First-principles data

## InP (space group F-43m), (111) surface, 20.5 Å slab, with a stepped cut in a cell of 8.35 × 8.35 Å at 60°, on one of the slab's two faces, for the In atom 2.22 Å below the outermost atom
r2SCAN results
remark: may depend on the slab's thickness
q_Bader: 0.91 e
minimum In-P distance: 2.521 Å

## ZnO (space group P63mc), (0001) surface, wurtzite phase, slab thickness 20.9 Å, stepped cut, in-plane cell vectors of 6.48 and 6.48 Å at 60° to each other, Zn at a depth of 2.20 Å from the outermost atom on one face
r2SCAN results
remark: may depend on the slab's thickness
q_Bader: 1.26 e
minimum Zn-O distance: 1.947 Å

## HfO2 (space group Pca21), (100) surface, polar orthorhombic structure, axes b < c < a, 15.7 Å slab, cut between atomic planes 0.17 Å apart, with O outermost on both sides, reconstructed in a cell of 7.13 × 7.13 Å, on one of the slab's two faces, for the O atom 0.01 Å below the outermost atom
r2SCAN results
remark: may depend on the slab's thickness; not fully relaxed
q_Bader: -1.27 e
minimum O-Hf distance: 1.988 Å

## BeO (space group P63mc), (0001) surface, wurtzite phase, slab thickness 21.9 Å, stepped cut, in-plane cell vectors of 5.39 and 5.39 Å at 60° to each other, O at a depth of 0.54 Å from the outermost atom on one face
r2SCAN results
remark: may depend on the slab's thickness
q_Bader: -1.74 e
minimum O-Be distance: 1.561 Å

## BP (space group F-43m), (100) surface, 18.1 Å slab, cut between atomic planes 1.13 Å apart, with P outermost on one side and B on the other, reconstructed in a cell of 3.21 × 6.41 Å, on the side cut with B outermost, for the B atom 1.78 Å below the outermost atom
r2SCAN results
remark: may depend on the slab's thickness
q_Bader: 0.69 e
minimum B-P distance: 1.972 Å